Formula & Symmetry & Case & Functional & Remark & Result \\
\hline
the aqueous reaction HBr + AlCl2(NH2)(H2O) → NH3 + AlBrCl2(H2O) & - & undissociated molecules at 1 mol/L in pure water, no explicit solvent & ωB97M-V/SMD//B3LYP-D4 & checked against only a few measurements & reaction free energy at 25 °C 7.8 kJ mol⁻¹; electronic energy of reaction 6.2 kJ mol⁻¹ \\
Si0.5Ge0.5(100)-(2×1):H (one H per dimer atom) & - & etch step (*Ge)(*Si)(*SiH)GeH + HF(g) → (*Si)(*SiH)GeHF + *GeH (HF breaking the Ge-Ge back bond), Ge centre, starting bond lengths Ge–H 1.54 Å, Ge–Si 2.40 Å, Ge–Si 2.46 Å, Ge–Ge 2.44 Å, 2.44 Å bond cleaved, surface area per cell 1.22 nm² & r²SCAN+rVV10 & not checked against measurements; one random arrangement of the alloy & adsorption energy ΔE_ads of the unreacted species (more negative = more strongly bound) -0.23 eV; ΔE_rxn from isolated reactants to product 0.46 eV \\
amorphous In-Zn oxide (In:Zn = 1:1) & - & Zn atom (bonded to 4 O; 2.72 Å from the defect) at an O vacancy with one H 3.6 Å away (charge -1; as H on metal; the missing O was bonded to 1 In and 3 Zn; the metals nearest to the vacant site are In at 2.0 Å, Zn at 2.1 Å, In at 2.4 Å, In at 2.6 Å and Zn at 3.1 Å) & HSE06 on r²SCAN geometries & such values missed their lab check; a learned potential made the glass; it may ionize in a larger cell; metals trap two of the electrons, and in HSE06 such forms are almost never as stable as charge +1 & ⁶⁷Zn C_Q 18.8 MHz \\
fluorinated α-Al2O3(0001), θ(F) = 10.2 nm⁻² & - & reaction Al* + 3 F* + 3 CF3COOH(g) → Al vacancy + Al(CF3COO)3(g) + 3 HF(g) at a top Al atom (originally bonded to 3 F and 3 O), 1.37 nm² supercell with the surface rebuilt & rev-vdW-DF2//r²SCAN+rVV10 & r2SCAN+rVV10 missed its lab check on which materials etch; the surface has many rebuilt forms, and lower ones may exist & energy of the overall reaction per atom removed 4.20 eV \\
3C-SiC (space group F-43m) doped with 1.5×10²¹ cm⁻³ Tl occupying 3.12% of the Si sites & - & regular array of uncharged dopant atoms, r2SCAN-optimized cell of the undoped host, site point group -43m & r2SCAN meta-GGA & not checked against measurements & average Tl nearest-neighbor distance 2.164 Å; shift of Tl away from its nominal lattice site 0.00 Å; total moment μ_tot per dopant 0.92 μB; mean radius R1 of the replaced atom's first coordination shell in the dopant-free host 1.887 Å \\
cubic NiAl (nickel monoaluminide) & #221 & vacancy-mediated migration of Be, on the Ni sublattice, in a pair with one Ni vacancy & r2SCAN meta-GGA & not checked against measurements & vacancy–solute binding energy, positive for attraction 0.02 eV \\
Zr & P63/mmc & C trapped at a vacancy, C next to 6 Zr & r2SCAN meta-GGA & - & minimum C-Zr distance 2.24 Å; C distance to the closest unrelaxed Zr site (occupied sites only) 2.22 Å; off-centre distance of C from the nearest Zr vacancy site 3.9 Å \\
hexagonal MoC (molybdenum monocarbide) & #187 & Ge_C defect, chemical-potential range limited by precipitation of the pure elements or by vacancies forming spontaneously, without other compounds as competing phases & r2SCAN meta-GGA & not checked against measurements & dissolution energy of Ge from bulk Ge (Mo-rich) 3.51 eV; dissolution energy of Ge from bulk Ge (C-rich) 3.94 eV \\
tetragonal MoSi2 (moly disilicide) & #139 & decohesion at a (001) layer of sulfur atoms substituting for silicon, C11b-type structure, S coverage 2.44 nm⁻² (1 per 4 in-plane primitive cells), neutral supercell, cut across a 1.33 Å interplanar gap, both faces Si-terminated & PBEsol on rescaled r²SCAN geometries & not checked against measurements & change in relaxed ideal work of fracture per S atom (energy at the new surface minus that in the bulk, negative if embrittling) -2.26 eV; change in relaxed work of separation ΔW_sep/W_sep,0 relative to the pure crystal -16.8 %; ideal work of separation to form two relaxed surfaces 4.39 J m-2 \\
alpha-cristobalite SiO2 (101) surface carrying 4.9 × 10¹⁴ single silanols/cm² & - & band of the bend of OH bonded to Si (2 modes per cell) at the reacting site before the step O-HfI3* + H2S → O-HfI2(SH)* + HI (earlier: HfI4 binds at O-H and loses I as HI), 1.6 nm² supercell & DFT (PBEsol) & such values missed their lab check in r2SCAN+rVV10 & intensity-weighted centroid of the harmonic frequencies 878 cm-1 \\
h-BN & P63/mmc & C on B's site next to C on B's site, at the measured lattice, charge +1, C2v symmetry, atom: the other of the defect's two C, with 3 N as neighbours & DFT (PBEsol) & - & highest local vibrational mode (LVM) frequency with only this atom allowed to move 1171 cm-1 \\
amorphous multicomponent oxide with In, Ga and Zn cations in a mole ratio of 3:2:1 & - & O atom (of a hydroxyl; neighbours Ga at 1.87 Å (which has 4 O), In at 2.18 Å (6 O); H at 1.028 Å; 1.03 Å from the defect) at interstitial H (charge +1; as a hydroxyl; nearest metals Ga at 2.3 Å, Zn at 2.5 Å, Ga at 2.7 Å, In at 2.7 Å and Ga at 3.0 Å), broadened by 1 eV, energy scale aligned to the experimental peak of ZnO & r²SCAN with a full core hole & such values missed their lab check; a learned potential made the glass & O K-edge absorption onset at a cross section of 0.25 Mb 533.46 eV; spectral centroid Ec of the oxygen K-edge absorption in the range 528 to 548 eV 539.60 eV; X-ray absorption peak energy Ep (O K edge, 1st of 2 peaks) 534.9 eV; O K-edge NEXAFS peak energy (2nd peak out of 2) 540.2 eV \\
HfZrO4 & Pc & Sr on Hf's site next to interstitial H, an ordered alloy, in its lowest form at each charge & DD-r²SCAN & not checked against measurements & minimum eigenvalue of the elastic dipole tensor P(q = -3), electron chemical potential at the VBM (positive for a defect that expands the host) 14.2 eV; intermediate principal value of the elastic dipole tensor (positive = expansive) for charge state -3, Fermi level at the VBM 23.1 eV; highest principal component of the elastic dipole tensor, P_max (charge state -3, Fermi level at the valence band maximum, positive for expansion of the host) 36.8 eV \\
polar orthorhombic ZrO2 (space group Pca2_1) with 6.25% of the cations replaced by Y and 3.12% by Mo & - & relaxed lattice parameters and positions (zero stress), one Zr29Y2MoO64 SQS, no configurational averaging & DFT-LDA & - & tr(ε^S)/3 (static, relative) 25.6; static relative permittivity εr along the long axis a at constant strain 21.9; static dielectric constant along b at fixed strain 28.1; clamped static relative permittivity along the polar axis c 26.9 \\
GaAs(110), with one OH on each top Ga and one H on each top As & - & reaction O-H* + Si2Cl6 → O-Si(SiCl3)Cl2* + HCl (first ligand exchange; SiCl3 = trichlorosilyl), 1.35 nm² cell & ωB97M-V//r²SCAN+rVV10 & not checked against measurements & E_ads of the unreacted molecule (negative = bound) -0.97 eV; ΔE_rxn from the separated reactants to the separated products -0.99 eV; ΔE_rxn from the separated reactants to the adsorbed products, prior to desorption -1.18 eV; desorption energy of the gaseous product 0.19 eV \\
amorphous-phase Y2O3 & - & one triplet O2 molecule, site of lowest insertion energy in one supercell, nearest atom of the unperturbed glass 1.03 Å from its center, tightest contact O–Y 2.47 Å & PBE0-D3(BJ) on r²SCAN+rVV10 geometries & not checked against measurements; a learned potential made the glass; bonds of the glass change; the search can miss sites where the gas takes an electron or reacts; the gas is partly an ion, which semilocal DFT favours; some of the gas's spin passes to the glass; another electronic state may be lower & dissolution energy (referenced to the free gas, negative if favorable) 0.74 eV \\
amorphous multicomponent oxide with In, Ga and Zn cations in a mole ratio of 3:1:1 & - & O atom (neighbours Ga at 1.85 Å (which has 3 O), Ga at 1.89 Å (4 O), In at 2.24 Å (4 O); 2.6 Å from the defect) at an O vacancy with one H 3.0 Å away (charge 0; as H on metal; the missing O was bonded to 2 In, 1 Ga and 1 Zn; the metals nearest to the vacant site are In at 2.0 Å, In at 2.1 Å, In at 2.5 Å, Zn at 2.6 Å and Ga at 3.2 Å) & r2SCAN meta-GGA & not checked against measurements; a learned potential made the glass; this form is never the stable one in HSE06 & isotropic hyperfine interaction constant of the ¹⁷O nucleus -50.8 MHz; smallest-magnitude principal component of the oxygen-17 hyperfine interaction -41.7 MHz; intermediate-magnitude principal value of the ¹⁷O hyperfine tensor -42.4 MHz; ¹⁷O hyperfine principal value (largest in magnitude) -68.2 MHz \\
rutile germanium(IV) oxide & - & K_Ge defect & r2SCAN meta-GGA & this charge state isn't settled & net atomic charge of K from Bader analysis, defect charge state +2 0.81 e; net atomic charge of K from Bader analysis, defect charge state -3 0.77 e \\
2H-MoSe2 (P63/mmc) with Cl on 2.08% of the Se sites (6.7×10²⁰ cm⁻³) & - & bulk layered crystal, periodic array of neutral dopants, at the undoped r2SCAN+rVV10 lattice, site symmetry 3m, no spin-orbit coupling & r²SCAN on r²SCAN+rVV10 geometries & the same calculation in HSE06 missed its lab check; another form is close in energy, and other methods may prefer it; the sampled k-points may miss some valleys & Drude effective mass of the pure host with as many conduction electrons on a homogeneous positive background 0.673 m0; unscreened ħω_p (undoped host, same electron count, jellium background) 1.17 eV \\
molybdenum interstitial in amorphous Al3O3N & - & EF at midgap & r²SCAN+rVV10 on r²SCAN geometries & not checked against measurements; a learned potential made the glass; a higher charge may be more stable & equilibrium charge state 2 e \\
substitutional Li on the W site in amorphous W50Si20N30 & - & mean value over the sites sampled & PBEsol on r²SCAN geometries & not checked against measurements; a learned potential made the glass; other atoms move most in some hops; some hops end in hardly any well; only 2 sites gave a value; sites were chosen for an easy hop of the host's atom & hopping barrier to a neighbouring vacant W site 0.54 eV \\
amorphous In-Ga oxide (In:Ga = 1:2) & - & O atom (bonded to 1 In and 2 Ga; 2.52 Å from the defect) at an O vacancy with one H 2.3 Å away (charge -1; as H on metal; the missing O was bonded to 1 In and 3 Ga; the metals nearest to the vacant site are Ga at 1.6 Å, Ga at 1.7 Å, Ga at 2.3 Å, In at 2.7 Å and Ga at 3.3 Å) & HSE06 on r²SCAN geometries & such values missed their lab check; a learned potential made the glass; metals trap two of the electrons, and in HSE06 such forms are almost never as stable as charge +1; the sign means little, as η is near 1 & oxygen-17 quadrupolar coupling C_Q -4.28 MHz \\
amorphous In-Ga oxide (In:Ga = 1:5) & - & O atom (bonded to 1 In and 2 Ga at 1.86 to 2.13 Å), defect-free, quenched sample 8 & HSE06 on r²SCAN geometries & such values missed their lab check; a learned potential made the glass & oxygen-17 quadrupolar coupling C_Q 3.95 MHz \\
diamond (carbon) & - & As_C–Be_C complex, charge 0, spin 1/2, about C3v symmetry, nucleus: As with 3 C at 1.80 Å and 1 Be at 1.89 Å, part of the defect and with the most spin & r²SCAN on HSE06 geometries & - & eQV_zz/h at the ⁷⁵As nucleus -84.6 MHz; integrated spin magnetization in the atom's Voronoi volume 0.219 electrons \\